DFT results

| Crystal | System | Method | Remark | Total energy relative to the wurtzite structure [meV per formula unit] |
|---|---|---|---|---|
| rock salt Al0.67Sc0.33N with Zn on 6.25% of the cation sites and compensating vacancies on 2.08% of the N sites | stress-free, one quasi-random Al29Sc16Zn3N47 cell | DFT-r2SCAN | the same calculation in r2SCAN+rVV10 missed its lab check | 143.6 |
| zinc blende GaN with Zn on 8.33% of the cation sites and Ta on 4.17% of the cation sites | stress-free, one quasi-random Ga42Zn4Ta2N48 cell | HSE06 on r2SCAN+rVV10 geometries | not checked against measurements | 53.8 |
| layered hexagonal (held flat) Al0.67Sc0.33N with O on 12.5% of the anion sites and compensating vacancies on 4.17% of the cation sites | stress-free, one quasi-random Al30Sc16N42O6 cell | DFT (LDA) | not checked against measurements | 40.3 |
| zinc blende GaN with Zn on 16.7% of the cation sites and Ta on 8.33% of the cation sites | stress-free, one quasi-random Ga36Zn8Ta4N48 cell | HSE06 on r2SCAN+rVV10 geometries | not checked against measurements | 68.7 |
| rs-GaN with 16.7 cation% Ca and 16.7 cation% Zr | zero stress, one Ga32Ca8Zr8N48 special quasirandom structure (SQS) | DFT-PBEsol | the same calculation in r2SCAN+rVV10 missed its lab check | 342.4 |
| zinc blende Al0.67Sc0.33N with Mg on 4.17% of the cation sites and O on 4.17% of the anion sites | stress-free, one quasi-random Al30Sc16Mg2N46O2 cell | HSE06 on r2SCAN+rVV10 geometries | not checked against measurements | 116.5 |
| layered hexagonal Al0.75Sc0.25N doped with 8.33 cat% In, held flat | zero stress, one Al32Sc12In4N48 special quasirandom structure (SQS) | DFT-PBEsol | not checked against measurements | 113.4 |
| rock salt AlN with Hf on 4.17% of the cation sites and C on 4.17% of the anion sites | stress-free, one quasi-random Al46Hf2C2N46 cell | r2SCAN+rVV10 | this method missed its lab check | 301.9 |
| layered hexagonal (held flat) AlN with In on 33.3% of the cation sites | stress-free, one quasi-random Al32In16N48 cell | DFT-r2SCAN | not checked against measurements | 355.7 |
| Mg/Ta co-doped zinc-blende GaN (33.3% Mg and 16.7% Ta, as fractions of cation sites) | zero stress, one Ga24Mg16Ta8N48 special quasirandom structure (SQS) | DFT-PBEsol | not checked against measurements | 55.9 |
| Mg/Ta co-doped zinc-blende AlN (33.3% Mg and 16.7% Ta, as fractions of cation sites) | zero stress, one Al24Mg16Ta8N48 special quasirandom structure (SQS) | HSE06 on r2SCAN+rVV10 geometries | not checked against measurements | 96.4 |
| ZB AlN containing 25% indium (cation basis) | zero stress, one Al36In12N48 special quasirandom structure (SQS) | r2SCAN+rVV10 | not checked against measurements | -18.6 |
| rs-GaN with 4.17 cation% Zn and 4.17 cation% Si | zero stress, one Ga44Zn2Si2N48 special quasirandom structure (SQS) | DFT (LDA) | the same calculation in r2SCAN+rVV10 missed its lab check | 863.2 |
| halite-structured Al0.67Sc0.33N with a cation-site Ca occupancy of 8.33% and an anion-site O occupancy of 8.33% | zero stress, one Al28Sc16Ca4N44O4 special quasirandom structure (SQS) | DFT-r2SCAN | the same calculation in r2SCAN+rVV10 missed its lab check | 170.6 |
| rs-AlN with 12.5 cation% Be and 12.5 cation% Si | zero stress, one Al36Be6Si6N48 special quasirandom structure (SQS) | DFT (LDA) | the same calculation in r2SCAN+rVV10 missed its lab check | 294.9 |
| halite-type Al0.75Sc0.25N with gadolinium replacing 4.17% of the host cations | zero stress, one Al34Sc12Gd2N48 special quasirandom structure (SQS) | DFT-r2SCAN | the same calculation in r2SCAN+rVV10 missed its lab check | 262.6 |